DFT results

With DFT (PBEsol), we obtain for wurtzite GaN with Sc on 50% of the cation sites ((0001) film at +2% biaxial strain, one quasi-random Ga24Sc24N48 cell, single domain) (remark: not checked against measurements) a 33 component of the piezoelectric stress tensor e of 3.85 C/m2, a 31 component of the piezoelectric stress tensor e of -0.64 C/m2, a 15 component of the piezoelectric stress tensor e of -0.11 C/m2 and an e31,f of -4.74 C/m2.
Calculations on the gas-phase abstraction YCl3 + H → YCl2 + HCl with ωB97X-D3(BJ) yield an activation entropy ΔS‡ at 298 K and 1 bar for the doublet pathway from isolated reactants of -71.6 J/(mol K) and a zero-point energy correction to the activation enthalpy from separated reactants (doublet pathway) of 16.5 kJ/mol.
Calculations on the reaction CH4* → CH3* + H* on Al-terminated θ-CuAl2(001) precovered with 8.2 CH3 per nm² (1.46 nm² cell) with optB88-vdW//rev-vdW-DF2 (remark: not checked against measurements; the surface itself rearranges; the layer rearranges into a higher form than its reference, and a lower one may exist) yield a ΔE of reaction with adsorbates at infinite separation of 1.07 eV.
With HSE06 ΔSCF on r2SCAN+rVV10 geometries, we obtain for a surface Si atom (bonded to 4 O, and to C of the adsorbate; 1.4 Å below the adsorbate-free surface's top heavy atom) beside intact adsorbed (2,4-dimethylpentadienyl)(ethylcyclopentadienyl)ruthenium on dried amorphous SiO2, with strained, exposed Si and 1.4 free OH per nm² (coverage 0.69 per nm²) (remark: its lab check passed, but had no case like this; one small patch, and a learned potential made the glass; the surface is metastable, as it has a lower form) a Si 2p3/2 BE (vs. E_vac of the adsorbate-free surface, one-point calibration to experiment) of 108.45 eV and a Si 2p3/2 BE shift from the substrate signal of -0.40 eV.
Calculations on the gas-phase dissociative ionization e⁻ + Te(NMe2)(OH) → Te(NMe2)⁺ + OH + 2 e⁻ with CCSD(T)//ωB97X-D3(BJ) (remark: not checked against measurements) yield a 0 K thermochemical limit for the reaction of 10.14 eV.
Calculations on a Ga atom (bonded to 5 O; 3.43 Å from the defect) at an O vacancy (charge 0; the missing O was bonded to 1 In and 2 Ga; nearest metals Ga at 1.4 Å, Ga at 2.0 Å, In at 2.1 Å, Ga at 3.4 Å and Ga at 3.4 Å) in amorphous In-Ga oxide (In:Ga = 1:2) with DFT (r2SCAN) (remark: such values missed their lab check; a learned potential made the glass) yield a C_Q(⁷¹Ga) of -23.0 MHz and an electric-field-gradient (EFG) asymmetry η of 0.20.
Calculations on Rh_{In} in cubic indium arsenide (F-43m) (dopant-favourable growth limit, (Δμ_Rh, Δμ_In) = (-0.82, -0.27) eV with respect to the elements) with r2SCAN+rVV10 with HSE06 band edges (remark: not checked against measurements) yield an E_form at the VBM (q = -1) of 3.31 eV.
Calculations on solid Rh(hfac)(C2H4)2 (crystalline molecular solid, Pnma symmetry, primitive-cell Z = 4) with PBE0-D4//rev-vdW-DF2 (remark: the same calculation in rev-vdW-DF2 missed its lab check on differences between like compounds) yield an electronic sublimation energy (no vibrational corrections) of 82.5 kJ/mol, a molar enthalpy of sublimation at T = 298 K of 77.0 kJ/mol and a D4 vdW part of the vibrationless sublimation energy of 97.4 kJ/mol.